Simulation summary

Calculations on Ge2As2Te5 (space group P-3m1) (+0.5% uniaxial strain along [11-20]) with rev-vdW-DF2 yield an average lateral strain of -0.161 %. With DFT (PBEsol), we obtain for Si$_2$GeN$_4$ (space group P1, triclinic) (uniaxial ε_[010] = +1%, ε$_⊥$ = 0) a mean NN distance of 1.752 Å, a smallest first-neighbour distance of nitrogen of 1.710 Å and a longest N bond length in the first coordination shell of 1.867 Å. With SevenNet-l3i5 (machine-learned potential), we obtain for TiSi$_2$O$_6$ (space group C222, orthorhombic) (P = 2 GPa) a V/N of 15.7 Å^3/atom. Calculations on Pb$_2$TiZrO$_6$ (space group P4/mmm, tetragonal) with DFT (PBEsol) yield a directionally averaged hole effective mass (harmonic mean) of 0.427 mₑ.